Computed values

At the PBEsol+D3(BJ) level, a neutral Cd vacancy (site 1 of 2) in MgCd2Zn2Se5 in R3m (40-atom cell, from the pure elements) (remark: doubtful: it includes the strain energy of another functional's geometry) shows an energy of formation of 3.35 eV.
According to DFT (LDA), a neutral bismuth vacancy in BiTi3 in Pm-3n, No. 223 (32-atom supercell, Ti-rich conditions) (remark: doubtful: it includes the strain energy of another functional's geometry) has an energy of formation of 3.81 eV.
At the DFT-r2SCAN level, lead on the vanadium site in scheelite-type VScO4 in I41/a, No. 88 (Pb doping level: 25%) shows a unit-cell edge length a of 4.968 angstrom, a c-axis lattice parameter of 10.63 angstrom, a mean distance between the dopant and its 4 nearest neighbours of 2.057 angstrom and an atomic volume change ΔΩ/Ω_0 of 4.939 %.
According to PET-OMat-S (machine-learned potential), TlThTe2Br in P21/m, No. 11 (remark: without LO-TO splitting) has a highest phonon wavenumber at q = 0 (without LO–TO splitting) of 181 cm⁻¹.
At the mBEEF level, the Zn3Au2Sc2 (100) surface in C2/m, No. 12 (13.2 Å thick layer) (remark: doubtful: it includes the strain energy of another functional's geometry) shows a surface energy per unit area of 1.35 J m⁻².
According to DFT (LDA), CoLiNa2H6 in P-3m1, No. 164 has a calculated maximum gap around the Fermi energy of 1.709 eV and a calculated E_gap (HOMO-LUMO) of 1.709 eV.
At the DFT-PBEsol level, nickel on the cobalt site in AlInCo2Ir2Hf2 in P-4m2, No. 115 (site fraction 1/8) shows a substitution energy E_sub of -0.13 eV.
According to SevenNet-0 (machine-learned potential), a neutral F interstitial in Ag5InF8 in I-4 (28-atom cell, from the pure elements) has an energy of formation of -0.98 eV.
At the DFT-PBEsol level, Sr3Ta2O8 in R-3m (remark: doubtful) shows a hole effective mass (harmonic mean over directions) of 2.148 m₀.
According to r2SCAN+rVV10, Al2Ni5CoNb4 in Amm2, No. 38 has a DOS within ~0.4 eV of E_F of 1.165 states/eV per atom.
According to DFT-r2SCAN, neutral aluminum on the indium site (site 1 of 2) in AlIn2Sc4N7 in Imm2, No. 44 (28 atoms per supercell, pure elements as reference) has an energy of formation of -2.69 eV.
According to DFT-r2SCAN, a neutral oxygen vacancy (next to 1 Cd and 5 Mg) in ZnCd4Mg3O8 in Pmm2, No. 25 (32 atoms per supercell, pure elements as reference) has an energy of formation of 5.16 eV.
At the DFT (LDA) level, the AlScGe (100) surface in C2/m, No. 12 (4.1 Å thick layer) (remark: doubtful: it includes the strain energy of another functional's geometry) shows a surface energy per unit area of 1.30 J m⁻².
At the DFT-PBEsol level, the (110) surface of NbNiAl2 in P4/mmm (10.1 Å film) shows a work function Φ of 4.40 eV.
At the SOGGA level, Co substituting for Ti in D019 Ti3In in P63/mmc (1 in 18) (remark: doubtful: it includes the strain energy of another functional's geometry) shows a substitution energy E_sub of 0.67 eV.
At the MS2 level, neutral interstitial oxygen in ZrHf3CN3 in Pm-3m, No. 221 (32 atoms per supercell) shows a DOS within ~0.4 eV of E_F of 0.231 states/eV per atom.